Formula, Space group, Case, Method, PBEsol work of adhesion Wad of the interface with Zn(0001) [J m⁻²], Wetting ratio with the zinc (0001) surface calculated using the PBEsol functional
Nb6Ga3N2, P63/mcm, "partner: Zn(0001), face: (0 0 1)", DFT-PBEsol, 3.15, 3.26